Simulation summary

With r2SCAN, we obtain for Nb4VS8 (P6_3/mmc, no. 194) a shear modulus of 65 GPa and a Young's modulus of 156 GPa.